Computed values

GGA-PBEsol run on CoPtCu₃Al₃ in P4mm, No. 99, keeping the CoPtNi₃Al₃ lattice finished: bulk modulus = 213 GPa
EAM (force field) run on Ti₂W₃Ni in C2, No. 5 (remark: doubtful: the cell is unstable against strain in DFT) finished: bulk modulus = 167 GPa
PET-MAD-S 1.6 (machine-learned potential) run on kesterite copper zinc silicon sulfide, keeping the Cu₂ZnGeS₄ lattice finished: bulk modulus = 68 GPa
rVV10 run on C₆H₉N₃Te₂ in P2₁, No. 4 finished: bulk modulus = 10 GPa
MACE-MPA-0 (machine-learned potential) run on Zr8NiPdGa2 in P422 finished: bulk modulus = 107 GPa
PET-OMAD-S (machine-learned potential) run on Sc₂ZrPd in P4/mmm, No. 123 finished: bulk modulus = 81 GPa
MACE-MPA-0 (machine-learned potential) run on Li2Ta2SeO3 in P3m1 finished: bulk modulus = 128 GPa
EAM (force field) run on MgPt2 in Fd-3m, on the lattice of MgNi2 finished: bulk modulus = 255 GPa
r²SCAN run on seifertite (silicon dioxide) finished: bulk modulus = 329 GPa; vs experiment: SiO2 (amorphous): bulk modulus 36 GPa (adiabatic)
GGA-PBEsol run on TaFe₄Hg in F4̄3m, No. 216, keeping the TaFe₄Zn lattice finished: bulk modulus = 287 GPa
vdW-DF3-opt2 run on Rn in P63/mmc finished: bulk modulus = 4 GPa
MACE-MPA-0 (machine-learned potential) run on TaAu2 in P6/mmm finished: bulk modulus = 223 GPa
SevenNet-l3i5 (machine-learned potential) run on Cs₃SO₄H in P4̄3m, No. 215 finished: bulk modulus = 23 GPa
MACE-MPA-0 (machine-learned potential) run on MgLa2CoAg in P4/mmm finished: bulk modulus = 38 GPa
HSE06 run on GaAl₃P₃Bi in R3m, No. 160 finished: bulk modulus = 75 GPa
MACE-MPA-0 (machine-learned potential) run on IrNi₂Si₆ in I4/mmm, No. 139 finished: bulk modulus = 173 GPa
GGA-PBEsol run on MnAl2 in P4/mmm finished: bulk modulus = 109 GPa
MACE-MPA-0 (machine-learned potential) run on Pt3ZnSb2 in Cmcm finished: bulk modulus = 107 GPa
PET-OMAD-S (machine-learned potential) run on Hf₅Sb₄ in I4/m, No. 87 finished: bulk modulus = 56 GPa
MACE-MPA-0 (machine-learned potential) run on LiNi₂ in Pnma, No. 62, keeping the MgNi₂ lattice finished: bulk modulus = 47 GPa
GGA-PBEsol run on Zn3Se2Te in I-4m2 finished: bulk modulus = 59 GPa
HSE06 run on Ru₆CoSi₇ in P4/mmm, No. 123 finished: bulk modulus = 285 GPa
PET-OMat-S (machine-learned potential) run on Zn₂RhAl₃ in R3̄m, No. 166, under 10 GPa finished: bulk modulus = 142 GPa
GGA-PBEsol run on YFeC2 in P4/nmm finished: bulk modulus = 196 GPa